{"formula": "TaRhAu", "sg": "Imm2", "case": "197Au Mössbauer effect", "xc": "r2SCAN", "gold quadrupole splitting Δ [mm/s]": -1.63, "Vzz(Au) [×10²¹ V/m²]": -14.8, "EFG asymmetry (Au)": 0.47}
{"formula": "GdAu", "sg": "Pm-3m", "case": "197Au Mössbauer effect", "xc": "r2SCAN", "gold quadrupole splitting Δ [mm/s]": -0.04, "Vzz(Au) [×10²¹ V/m²]": -0.34, "EFG asymmetry (Au)": 0.00}
{"formula": "TaNiIrZn", "sg": "I-4m2", "case": "193Ir Mössbauer spectrum", "xc": "r2SCAN", "iridium quadrupole splitting Δ [mm/s]": -1.85, "Vzz(Ir) [×10²¹ V/m²]": -12.0, "EFG asymmetry (Ir)": 0.00}
{"formula": "K4IrO5", "sg": "I4", "case": "193Ir Mössbauer effect", "xc": "r2SCAN", "iridium quadrupole splitting Δ [mm/s]": 9.36, "Vzz(Ir) [×10²¹ V/m²]": 60.7, "EFG asymmetry (Ir)": 0.00}
{"formula": "TiMnIrAl", "sg": "I-4m2", "case": "193Ir Mössbauer effect", "xc": "r2SCAN", "iridium quadrupole splitting Δ [mm/s]": -0.14, "Vzz(Ir) [×10²¹ V/m²]": -0.91, "EFG asymmetry (Ir)": 0.00}
{"formula": "Ba8AlSn2", "sg": "C2/m", "case": "119Sn Mössbauer effect", "xc": "r2SCAN", "tin quadrupole splitting Δ [mm/s]": 0.40, "Vzz(Sn) [×10²¹ V/m²]": -4.52, "EFG asymmetry (Sn)": 0.68}
{"formula": "Ti3Ni2IrGa3", "sg": "P-62m", "case": "193Ir Mössbauer effect", "xc": "r2SCAN", "iridium quadrupole splitting Δ [mm/s]": 4.59, "Vzz(Ir) [×10²¹ V/m²]": 29.8, "EFG asymmetry (Ir)": 0.00}
{"formula": "TlFeIrO6", "sg": "P312", "case": "193Ir Mössbauer effect", "xc": "r2SCAN", "iridium quadrupole splitting Δ [mm/s]": -0.69, "Vzz(Ir) [×10²¹ V/m²]": -4.22, "EFG asymmetry (Ir)": 0.62}
{"formula": "BaAu2Bi2", "sg": "I4/mmm", "case": "197Au Mössbauer effect", "xc": "r2SCAN+rVV10", "gold quadrupole splitting Δ [mm/s]": -2.59, "Vzz(Au) [×10²¹ V/m²]": -24.5, "EFG asymmetry (Au)": 0.00}
{"formula": "BaAu2Si", "sg": "I-42d", "case": "197Au Mössbauer spectrum", "xc": "r2SCAN", "gold quadrupole splitting Δ [mm/s]": -4.90, "Vzz(Au) [×10²¹ V/m²]": -43.5, "EFG asymmetry (Au)": 0.61}
{"formula": "AuTaTe5", "sg": "Cmcm", "case": "197Au Mössbauer effect", "xc": "r2SCAN+rVV10", "gold quadrupole splitting Δ [mm/s]": 0.97, "Vzz(Au) [×10²¹ V/m²]": 8.76, "EFG asymmetry (Au)": 0.50}
{"formula": "Zr4AuZn5", "sg": "C2/m", "case": "197Au Mössbauer effect", "xc": "r2SCAN", "gold quadrupole splitting Δ [mm/s]": 1.42, "Vzz(Au) [×10²¹ V/m²]": 11.8, "EFG asymmetry (Au)": 0.90}
{"formula": "Ba6AuP3", "sg": "P2_1/m", "case": "197Au Mössbauer effect", "xc": "r2SCAN+rVV10", "gold quadrupole splitting Δ [mm/s]": 2.90, "Vzz(Au) [×10²¹ V/m²]": 23.8, "EFG asymmetry (Au)": 0.99}
{"formula": "Ba2Rh3IrSb4", "sg": "P-4m2", "case": "193Ir Mössbauer effect", "xc": "r2SCAN", "iridium quadrupole splitting Δ [mm/s]": -0.42, "Vzz(Ir) [×10²¹ V/m²]": -2.72, "EFG asymmetry (Ir)": 0.00}
{"formula": "Au6GaSn", "sg": "R-3", "case": "197Au Mössbauer effect", "xc": "r2SCAN", "gold quadrupole splitting Δ [mm/s]": -1.73, "Vzz(Au) [×10²¹ V/m²]": -14.5}
{"formula": "UIr2Si2", "sg": "I4/mmm", "case": "193Ir Mössbauer effect", "xc": "r2SCAN", "iridium quadrupole splitting Δ [mm/s]": -1.46, "Vzz(Ir) [×10²¹ V/m²]": -9.47, "EFG asymmetry (Ir)": 0.00}
{"formula": "Mg5Au", "sg": "Cmcm", "case": "197Au Mössbauer effect", "xc": "r2SCAN", "gold quadrupole splitting Δ [mm/s]": 1.73, "Vzz(Au) [×10²¹ V/m²]": 16.2, "EFG asymmetry (Au)": 0.20}
{"formula": "AuGeAs", "sg": "C2", "case": "197Au Mössbauer effect", "xc": "r2SCAN", "gold quadrupole splitting Δ [mm/s]": 4.58, "Vzz(Au) [×10²¹ V/m²]": 43.1, "EFG asymmetry (Au)": 0.13}
{"formula": "La2Ir2Sn", "sg": "Immm", "case": "193Ir Mössbauer spectrum", "xc": "r2SCAN", "iridium quadrupole splitting Δ [mm/s]": 4.23, "Vzz(Ir) [×10²¹ V/m²]": 25.3, "EFG asymmetry (Ir)": 0.72}
{"formula": "Ti2Mn2RhIrSi2", "sg": "P-4m2", "case": "193Ir Mössbauer effect", "xc": "r2SCAN", "iridium quadrupole splitting Δ [mm/s]": -0.09, "Vzz(Ir) [×10²¹ V/m²]": -0.57, "EFG asymmetry (Ir)": 0.00}
{"formula": "Zr2AuP", "sg": "R-3m", "case": "197Au Mössbauer effect", "xc": "r2SCAN", "gold quadrupole splitting Δ [mm/s]": -2.90, "Vzz(Au) [×10²¹ V/m²]": -27.4, "EFG asymmetry (Au)": 0.00}
{"formula": "CaNiIrSi2", "sg": "I-4m2", "case": "193Ir Mössbauer spectrum", "xc": "r2SCAN", "iridium quadrupole splitting Δ [mm/s]": -1.30, "Vzz(Ir) [×10²¹ V/m²]": -8.40, "EFG asymmetry (Ir)": 0.02}
{"formula": "PdAu2O4", "sg": "P4/ncc", "case": "197Au Mössbauer spectrum", "xc": "r2SCAN", "gold quadrupole splitting Δ [mm/s]": 0.89, "Vzz(Au) [×10²¹ V/m²]": 8.13, "EFG asymmetry (Au)": 0.45}
{"formula": "Ni3Rh4Ir", "sg": "C2/m", "case": "193Ir Mössbauer effect", "xc": "r2SCAN", "iridium quadrupole splitting Δ [mm/s]": -0.46, "Vzz(Ir) [×10²¹ V/m²]": -2.73, "EFG asymmetry (Ir)": 0.71}